First-principles data

tetragonal Ni5SbSe2 (#139)
functional: r²SCAN+rVV10
plasma frequency: 3.52 eV
vF,rms: 3.34 ×10⁵ m/s
product of electrical resistivity ρ and carrier mean free path λ: 13.7 ×10⁻¹⁶ Ω m²
plasma frequency along the direction where it is lowest: 1.42 eV
largest principal plasma frequency: 4.19 eV
ρ × λ (best axis): 9.68 ×10⁻¹⁶ Ω m²

hexagonal WMnP2 (#194)
functional: r2SCAN meta-GGA
plasma frequency: 2.98 eV
vF,rms: 3.28 ×10⁵ m/s
product of electrical resistivity ρ and carrier mean free path λ: 19.5 ×10⁻¹⁶ Ω m²
plasma frequency along the direction where it is lowest: 2.77 eV
largest principal plasma frequency: 3.07 eV
ρ × λ (best axis): 17.3 ×10⁻¹⁶ Ω m²

monoclinic ZrAu6Ga (#12)
functional: r2SCAN meta-GGA
plasma frequency: 3.55 eV
vF,rms: 6.04 ×10⁵ m/s
product of electrical resistivity ρ and carrier mean free path λ: 25.3 ×10⁻¹⁶ Ω m²
plasma frequency along the direction where it is lowest: 2.65 eV
largest principal plasma frequency: 4.20 eV
ρ × λ (best axis): 18.3 ×10⁻¹⁶ Ω m²

orthorhombic BaPd2In (#59)
functional: r2SCAN meta-GGA
plasma frequency: 4.29 eV
vF,rms: 7.51 ×10⁵ m/s
product of electrical resistivity ρ and carrier mean free path λ: 21.1 ×10⁻¹⁶ Ω m²
plasma frequency along the direction where it is lowest: 2.12 eV
largest principal plasma frequency: 5.72 eV
ρ × λ (best axis): 12.7 ×10⁻¹⁶ Ω m²